Within r2SCAN+rVV10//rev-vdW-DF2, OH* on Ni/Si-terminated NiSi(111) precovered with 10.4 O*/nm² (cell cross-section 1.16 nm^2) (remark: the same calculation in rev-vdW-DF2 missed its lab check on clean surfaces; the surface itself rearranges; the layer rearranges into a lower form than its reference; the search may have missed a lower arrangement of the layer; may include a further rebuilding of the surface) is found to have a formation energy (against H2O(g) and H2(g)) of -1.41 eV and a change in adsorption energy from the clean surface (positive if weaker) of 0.15 eV.